First-principles data

| compound | symmetry | experimental value | method | calculated energy gap [eV] |
|---|---|---|---|---|
| NV3 | P6322 | NV3 (phase not stated): band gap = 0 eV (metallic, no gap) | HSE | 0.00 |